Co3IrAl3Ga [Pmmm, #47]
functional: r²SCAN
V/N: 12.0 Å³/atom

Ir3CuZn4 [I4/mmm]
functional: r²SCAN
V/N: 13.3 Å³/atom

PdCo2Sn4 [P-1, #2]
functional: HSE06
V/N: 18.3 Å³/atom

Rh3Co5 [P2/m, #10]
functional: r²SCAN
V/N: 12.3 Å³/atom

Co3BSn [Pm-3m, #221]
functional: r²SCAN
V/N: 11.2 Å³/atom

InGa2Sb3 [C2221]
functional: GGA-PBEsol
V/N: 24.1 Å³/atom

ordered Mg0.25Cd0.75S0.75Se0.25 [P3m1, #156]
functional: GGA-PBEsol
V/N: 25.0 Å³/atom

Y6AsBi3Sb2 [C2]
functional: GGA-PBEsol
V/N: 28.5 Å³/atom

MgCu3O4 [Cmmm, #65]
functional: SOGGA
remark: doubtful
V/N: 9.4 Å³/atom

Mg4Au5Al [P4/mmm]
functional: GGA-PBEsol
V/N: 17.0 Å³/atom

ordered Zr0.2Ti0.8Fe [P4/mmm, #123]
functional: EAM (force field)
V/N: 14.4 Å³/atom

CaZn4Al2 [I4/mmm, #139]
functional: MACE-MPA-0 (machine-learned potential)
V/N: 17.5 Å³/atom